Simulation summary

Formula; Case; Theory; Remark; Minimum W–F bond length [Å]; Longest W–F bond length [Å]; W–O bond length to the surface [Å]; Vertical distance above the highest heavy atom of the adsorbate-free surface [Å]
(111) facet of MgO, hydroxylated to 13.1 bridging OH per nm²; W atom (bonded to 6 F, and to O of the surface) of intact adsorbed WF6, surface concentration Γ = 1.09 nm⁻²; r²SCAN+rVV10; "at best metastable, as a reacted form is lower; a bond of the surface opens"; 1.87; 2.01; 1.84; 2.2